Q: What does SOGGA give for WMoRh2 [P4/mmm] (remark: without LO-TO splitting)?
A: The highest optical phonon frequency at Γ is 228 cm-1.

Q: What does DFT (PBEsol) give for Pb2Ge3C [No. 8] (constrained to the Sn2Ge3C lattice) (remark: without LO-TO splitting)?
A: The highest optical phonon frequency at Γ is 652 cm-1.

Task: estimate the DFT (PBEsol) result for Al2GaP3 [No. 44] (remark: without LO-TO splitting).
Answer: highest optical phonon frequency at Γ 440 cm-1

Q: What does r2SCAN+D3(BJ) give for Pt3Se4Te2 [No. 156] (+1.6% axial strain along [11-20] at fixed cross-section) (remark: without LO-TO splitting)?
A: The highest optical phonon frequency at Γ is 216 cm-1.

Q: What does DFT (PBEsol) give for In2Sc2S [No. 166] (remark: without LO-TO splitting)?
A: The highest optical phonon frequency at Γ is 373 cm-1.

Task: estimate the DFT (r2SCAN) result for HfZrGe2O8 [No. 71] (under 5 GPa pressure) (remark: without LO-TO splitting).
Answer: highest optical phonon frequency at Γ 839 cm-1

Q: What does DFT (r2SCAN) give for RbMg4Sb3 [P4/mmm] (remark: without LO-TO splitting)?
A: The highest optical phonon frequency at Γ is 278 cm-1.

Task: estimate the CHGNet 0.3.0 (machine-learned potential) result for Pb2SeTe [No. 166] (remark: without LO-TO splitting).
Answer: highest optical phonon frequency at Γ 107 cm-1

Q: What does DFT (PBEsol) give for Pt2Mo [No. 71] (-1.5% [100] uniaxial strain) (remark: without LO-TO splitting)?
A: The highest optical phonon frequency at Γ is 188 cm-1.

Q: What does DFT (PBEsol) give for Ga4Cd [C2/m] (remark: without LO-TO splitting)?
A: The highest optical phonon frequency at Γ is 207 cm-1.

Q: What does DFT (PBEsol) give for ditantalum silicide [No. 140] (ε_biax = -1.5% in the (001) plane) (remark: without LO-TO splitting)?
A: The highest optical phonon frequency at Γ is 436 cm-1.

Task: estimate the PET-OMAD-S (machine-learned potential) result for Zr2InN [P63/mmc] (+2% biaxial strain in the (11-20) plane, other dimensions held) (remark: without LO-TO splitting).
Answer: highest optical phonon frequency at Γ 511 cm-1

Q: What does DFT (PBEsol) give for Cu2STe [No. 160] (remark: without LO-TO splitting)?
A: The highest optical phonon frequency at Γ is 340 cm-1.

Task: estimate the DFT (r2SCAN) result for Al3Ru4Ge [No. 123] (constrained to the Fe4Al3Ge lattice) (remark: without LO-TO splitting).
Answer: highest optical phonon frequency at Γ 437 cm-1

Q: What does DFT (PBEsol) give for GaInZnSe3Te [No. 1] (remark: without LO-TO splitting)?
A: The highest optical phonon frequency at Γ is 237 cm-1.

Task: estimate the DFT (r2SCAN) result for MnP-type SnPd (remark: without LO-TO splitting).
Answer: highest optical phonon frequency at Γ 185 cm-1